DFT results

Ta2TcRhAs2 [P2_1/m] / DFT-PBEsol / net spin moment: 0.00 Bohr magnetons per atom
LuNiGa2 [Cmcm] / DFT-r2SCAN / calculated density: 9.54 g cm⁻³ / formation energy with respect to competing phases: -44 meV per atom / atomization energy per atom: 4.35 eV/atom / DOS at EF: 0.33 per eV per atom
C11H9O10 [R3] / DFT-r2SCAN / volume per atom: 12.0 Å³ per atom
Pb5Sn4Te10 [P4/m] / DFT-r2SCAN / heat of formation: -0.33 eV/atom